Simulation summary

1. trigonal ZrTa3W8 (P3m1, No. 156): DFT-PBEsol density of states within about 0.4 eV of the Fermi level 0.729 states/eV per atom, energy of mixing from TaW2 and ZrW2 in the P63/mmc structure -0.914 meV/atom
2. trigonal Cd2HgZn3S6 (P3m1, No. 156), As substituting for S (As_S) (next to 1 Hg and 3 Zn), 1/18 substitution: DFT-PBEsol (remark: doubtful: the moment doesn't fit the electron count, so bands are partly filled on this k-mesh) net spin moment of the cell 0.513 μB, largest spin moment on one atom 0.091 μB